First-principles data

SnNb₂O₆ (tin niobium oxide) (C2/c, #15), antisite Sn on the Nb sublattice, Δμ at the growth limit of lowest defect ΔHf by r2SCAN with HSE06 band edges (remark: further charges may be stable) → energy of formation for net charge 0 with the electron chemical potential at the VBM 1.53 eV, energy of formation for net charge -1 with the electron chemical potential at the VBM 1.94 eV
orthorhombic BeSiN₂ (Pna2₁, #33), Fe at the Be position, Δμ at the growth limit of lowest defect ΔHf by r2SCAN with HSE06 band edges → energy of formation for net charge +3 with the electron chemical potential at the VBM -0.76 eV
Nb2P4O15 (P21), F on O's site, site 2a at 0.16 0.21 0.32, in the growth that favours it most by r2SCAN with HSE06 band edges (remark: further charges may be stable) → energy of formation for net charge 0 with the electron chemical potential at the VBM 0.34 eV
ordered Mg₀.₅Cd₀.₅O (R3m, #160), Cl at the O position, 3a site at x = 0, y = 0, z = 0.37, growth conditions giving the lowest defect formation energy by r2SCAN with HSE06 band edges (remark: further charges may be stable) → energy of formation for net charge +1 with the electron chemical potential at the VBM -1.22 eV, energy of formation for net charge 0 with the electron chemical potential at the VBM 0.90 eV
Cd₄OS₃ (Pmn2₁, #31), O-site vacancy, Δμ at the growth limit of lowest defect ΔHf by r2SCAN with HSE06 band edges (remark: further charges may be stable) → energy of formation for net charge +2 with the electron chemical potential at the VBM -1.42 eV, energy of formation for net charge +1 with the electron chemical potential at the VBM -0.01 eV, energy of formation for net charge 0 with the electron chemical potential at the VBM 0.51 eV
La₂TiO₅ (lanthanum titanium oxide) (Pnma, #62), Al at the Ti position, Δμ at the growth limit of lowest defect ΔHf by r2SCAN with HSE06 band edges → energy of formation for net charge 0 with the electron chemical potential at the VBM 1.68 eV
Ca2ZnN2 (I4/mmm), Mn on Zn's site, in the growth that favours it most by r2SCAN with HSE06 band edges (remark: further charges may be stable) → energy of formation for net charge +1 with the electron chemical potential at the VBM 0.50 eV, energy of formation for net charge 0 with the electron chemical potential at the VBM 0.93 eV
Lu2Si2O7 (C2/m), interstitial O, in the growth that favours it most by r2SCAN with HSE06 band edges (remark: further charges may be stable) → energy of formation for net charge +2 with the electron chemical potential at the VBM 1.04 eV
PbAs₂O₆ (P-31m, #162), native Pb interstitial, Δμ at the growth limit of lowest defect ΔHf by r2SCAN with HSE06 band edges (remark: further charges may be stable) → energy of formation for net charge +2 with the electron chemical potential at the VBM 0.08 eV
InNbO₄ (indium niobium oxide) (C2/m, #12), Nb-site vacancy, Δμ at the growth limit of lowest defect ΔHf by r2SCAN with HSE06 band edges → energy of formation for net charge +3 with the electron chemical potential at the VBM 3.60 eV, energy of formation for net charge +2 with the electron chemical potential at the VBM 5.24 eV, energy of formation for net charge 0 with the electron chemical potential at the VBM 6.96 eV, energy of formation for net charge -1 with the electron chemical potential at the VBM 8.96 eV, energy of formation for net charge -2 with the electron chemical potential at the VBM 11.70 eV, energy of formation for net charge -3 with the electron chemical potential at the VBM 14.71 eV
corundum-type Mg₄Nb₂O₉, antisite Nb on the Mg sublattice, defect at 4d (1/3, 2/3, 0.31), optimal synthesis conditions for its formation by r2SCAN with HSE06 band edges → energy of formation for net charge -3 with the electron chemical potential at the VBM 16.78 eV
BaGa₄O₇ (barium gallium oxide) (Pmn2₁, #31), Ni at the Ga position, 4b site (0.25, 0.19, 0.48), under growth conditions most favorable to the defect by r2SCAN with HSE06 band edges → energy of formation for net charge +3 with the electron chemical potential at the VBM -0.01 eV